Computed values

At the r²SCAN with HSE06 band edges level, Nb on Ga's site in Sr2GaNbO6 (space group I4/m) (in the growth that favours it most) (remark: further charges may be stable) shows an E_form (EF at midgap) of -1.79 eV.

According to r²SCAN with HSE06 band edges, an O self-interstitial (Oᵢ) in CaTe₂O₅ (space group P2₁/c, #14) (defect formation energy minimized over growth conditions) has a formation energy at the VBM for charge state +2 of -0.06 eV.

At the r²SCAN+rVV10 level, rhombohedral Sb₂TeSe₂(0001) on cuprite Cu₂O(111) shows a dipole potential step across the interface of -0.66 eV.

According to HSE, the Mg–N complex (MgAl–NO) in rhombohedral lanthanum aluminate (space group R-3c, #167) has a charge-state transition level (4+/3+) referenced to the VBM of 0.14 eV, a charge-state transition level (4+/3+) under the CBM of 5.32 eV, a charge-state transition level (3+/2+) referenced to the VBM of 1.25 eV, a charge-state transition level (3+/2+) under the CBM of 4.22 eV, a charge-state transition level (−/2−) referenced to the VBM of 2.24 eV and a charge-state transition level (−/2−) under the CBM of 3.22 eV.

According to HSE, CaCr₄O₈ (space group R-3m, #166) has a calculated band-gap energy of 0.58 eV.

According to HSE, a random alloy of ZnSn0.75Si0.25As2 (space group I-42d) has a calculated band gap bowing parameter of 0.36 eV.

At the r²SCAN+rVV10 level, the 193Ir Mössbauer spectrum of Cs3IrBr7 (space group P4/mbm) shows a quadrupole splitting ΔEQ of Ir of -5.91 mm/s, a zz component of the Ir electric-field-gradient tensor in its principal axis system of -38.3 ×10²¹ V/m² and a η of the EFG at Ir of 0.01.

According to r²SCAN, Ti₃CrIr₂ (space group Cmmm, #65) has a magnitude of the Ir quadrupole coupling constant of 280 MHz and a highest Ir NQR frequency of 140 MHz.

At the r²SCAN+rVV10 and r²SCAN level, Cd₂GeSiAs₄ (space group I-4, #82) shows a hole polaron effective mass of 0.18 m₀.

According to r²SCAN + SOC, ScZr2Mn (space group I4/mmm) has a magnetocrystalline anisotropy energy per unit volume of 0.72 MJ/m³ and an E_MAE of 0.38 meV per magnetic atom.

At the r²SCAN level, SrPtSbO₆ (space group P312, #149) shows a spin-wave stiffness coefficient of 374 meV Å² and an exchange stiffness of 1.2 pJ/m.

At the r²SCAN level, Y₂NbIr₄Ga₃ (space group P-4m2, #115) shows a universal anisotropy index A^U of 1.3.

At the r²SCAN level, Ir-193 Moessbauer spectrometry of K₂Hg₃IrO₆ (space group C2/m, #12) shows a quadrupole splitting ΔEQ of Ir of -1.72 mm/s, a zz component of the Ir electric-field-gradient tensor in its principal axis system of -10.4 ×10²¹ V/m² and a η of the EFG at Ir of 0.65.

At the r²SCAN level, Ca3Ta2O8 (space group C2/c) shows a Frohlich constant for electrons of 6.09.

At the r²SCAN level, YCuSnSe₃ (space group P2₁/m, #11) shows an rms vibrational amplitude of Sn in the b direction at 298 K of 0.155 Å and an rms thermal displacement of Sn atoms parallel to c at 298 K of 0.121 Å.

At the HSE06 + SOC level, hole transport in NiPd₃S₄ (space group P4₂/m, #84) shows a (PF/τ)_max (300 K, abs(S) ≥ 100 μV/K) of 6.8 ×10¹⁰ W/(m K² s).